V2CsF6 (space group Imma) by r2SCAN+U => density 4.00 g/cm3, E_compound − E_competing phases -37 meV per atom, density of states at the Fermi level 0.18 per eV per atom
CrClF2 (space group I41/amd) by r2SCAN+U => density 2.75 g/cm3, E_compound − E_competing phases 33 meV per atom
BeLi2Ge (space group F-43m) by r2SCAN => density 3.25 g/cm3, E_compound − E_competing phases 56 meV per atom, cohesive energy 2.95 eV/atom
NbCuBa2O6 (space group Fm-3m) by r2SCAN => density 6.68 g/cm3, cohesive energy 5.68 eV/atom
Nb2CaO4 (space group Pnnm) by r2SCAN => density 5.48 g/cm3, E_compound − E_competing phases 53 meV per atom, cohesive energy 6.63 eV/atom
dirubidium telluride (space group P-62m) by r2SCAN+rVV10 => density 3.66 g/cm3, E_compound − E_competing phases -150 meV per atom, cohesive energy 2.58 eV/atom; vs lab value: Rb2Te (phase not stated): density 3.62 g/cm³ (pycnometric)
PtIBr (space group Cm) by r2SCAN+rVV10 => density 7.32 g/cm3, E_compound − E_competing phases 74 meV per atom, cohesive energy 3.18 eV/atom
Cr2La3N6 (space group I4/mmm) by r2SCAN => density 6.77 g/cm3, E_compound − E_competing phases 111 meV per atom, cohesive energy 5.51 eV/atom, density of states at the Fermi level 0.37 per eV per atom
NaEuMo2O8 (space group I-4m2) by r2SCAN => density 4.59 g/cm3, E_compound − E_competing phases 52 meV per atom, cohesive energy 5.53 eV/atom
Li2CuBN2 (space group C2/m) by r2SCAN+rVV10 => density 3.39 g/cm3, E_compound − E_competing phases 179 meV per atom, cohesive energy 4.51 eV/atom
hexagonal GST147 (space group P-3m1) by optB86b-vdW => density 6.35 g/cm3, E_compound − E_competing phases 1 meV per atom; vs lab value: density 6.503 g/cm³ (trigonal, calculated from lattice parameters)
CuTcKH9 (space group Amm2) by PBE => density 2.54 g/cm3, E_compound − E_competing phases 28 meV per atom, cohesive energy 2.73 eV/atom